Computed values

According to HSE06, SrSnTe2 [Cm] has an average of the 6 shortest interatomic distances from the Te site of 3.304 angstrom.

According to PET-OMAD-S (machine-learned potential), CuHg₂GaSe₄ [I4̄2m] (remark: without LO-TO splitting) has a highest Γ-point phonon frequency of 223 cm⁻¹.

According to PBEsol, BaY₃Al₈ [P3m1] has a lowest zone-center optical phonon frequency (negative if imaginary) of 95.88 cm⁻¹, a phonon resistivity ρ_ph perpendicular to c at T = 300 K of 58.91 micro-ohm cm, a c-axis resistivity due to electron-phonon scattering at 300 K of 43.94 micro-ohm cm, a λ_e-ph of 0.457 and an electron mean free path λ (300 K) of 4.097 nm.

At the PBEsol level, GdSnO [C2/m] shows an average of the 3 shortest interatomic distances from the Sn site of 2.785 angstrom.